First-principles data

Fe1 S1 Se1 (P21/c) by PET-OMat-S (machine-learned potential) (remark: without LO-TO splitting) => highest optical phonon frequency at Γ 386 cm⁻¹
ordered BaPd3Ga0.5Al0.5 (R-3) by DFT-PBEsol (remark: without LO-TO splitting) => highest optical phonon frequency at Γ 347 cm⁻¹